DFT results

tetragonal indium(101)/monoclinic aluminum niobate (001) stack
functional: r²SCAN+rVV10
remark: this method failed a lab check: work of separation
ideal work of separation (W$_{sep}$): 0.38 J/m2